| compound | symmetry | case | method | remark | substitution energy [eV] |
|---|---|---|---|---|---|
| PdGeS2Se | C2/m | O substituting for S (2-fold site), 1 in 12 | PBEsol | doubtful: it includes the strain energy of another functional's geometry | -1.4 |
| ordered Ga0.75Al0.25As0.75Sb0.25 | R3m, #160 | point defect P_{As} (site 2 of 3), 1 out of 12 | MS1 | doubtful: the cell isn't fully relaxed | 0.0 |